{"formula": "gaseous C2HCl3⁺", "case": "doublet, cation of: trichloroethylene", "xc": "ωB97X-D3(BJ)", "Hirshfeld spin population of the CH fragment": 0.31, "net Hirshfeld spin on the carbon centre with no bonded hydrogen neighbours": 0.21}
{"formula": "gaseous CH2FCHF", "case": "name: 1,2-difluoroethyl radical", "xc": "ωB97X-D3(BJ)", "Hirshfeld spin population of the CH fragment": 0.72, "Hirshfeld spin population of the CH₂ fragment": 0.09}